First-principles data

| Formula | Symmetry | Theory | Formation energy from the elements [eV atom⁻¹] |
|---|---|---|---|
| CoGa2 | P4/mmm | LDA | -0.35 |